First-principles data

amorphous InGaZnO$_4$ surface at a coverage of 6.9 OH per nm², surface Zn atom (bonded to 5 O; 1.3 Å below the adsorbate-free surface's top heavy atom) beside the adsorbed product of the step O-H* + O-GaMe2* → (O)2GaMe* + CH4 (earlier: GaMe3 binds at O-H and loses Me as CH4), adsorbed at a surface density of 0.86 × 10¹⁴ per cm² by r2SCAN ΔSCF on r2SCAN+rVV10 geometries (remark: its lab check passed, but had no case like this; one small patch, and a learned potential made the glass; the surface is metastable, as it has a lower form; the product may have lower forms) -> ΔE$_B$(Zn 2p3/2) relative to the substrate line 0.21 eV, initial-state component of the Zn 2p3/2 binding energy shift with respect to the substrate line -0.17 eV, final-state component of the Zn 2p3/2 CLS (referenced to the substrate line) 0.38 eV
dried a-SiO$_2$ substrate with strained Si exposed at the surface and free OH at 1.4 groups/nm², reaction [C6H5N]H* + HfCl4 → [C6H5N]HfCl3* + HCl at a full inhibitor layer of aniline (bound by aniline → C6H6N* + H*; 1.4 per nm²), less one molecule per cell,, cell footprint 1.45 nm² by ωB97M-V//r2SCAN+rVV10 (remark: not checked against measurements; an unconfirmed saddle; one patch of a glass that a learned potential made; the slab has a lower form) -> E$_{TS}$ relative to the separated reactants 0.40 eV, activation barrier from the adsorbed state 1.85 eV
HfO$_2$:Y (Pca2₁, Y on 6.25% of cation sites, 1.56% of O sites vacant for charge balance), dopants filling adjacent (010) cation planes in turn, stress-free conditions, Hf$_{30}$Y$_2$O$_{63}$ computational cell, 32 formula units reversing polarization by the lowest-barrier unconstrained path located by r2SCAN+rVV10 -> V$_{TS}$ per cation 33.36 Å^3, theoretical bandgap energy (at the transition state) 4.41 eV
Si-terminated fluorite NiSi$_2$(111) joined to a like-terminated fluorite NiSi$_2$(111) slab through 8 × 10¹⁴ atoms cm⁻² of nitrogen, layers listed bottom-up, with close-packed rows aligned and the two leads in twin orientation by DFT (PBEsol) (remark: the same calculation in r2SCAN missed its lab check; an idealized interface; the parted faces rebuild; a lower structure may exist) -> interface-stack work of separation, weakest plane 2.07 J/m²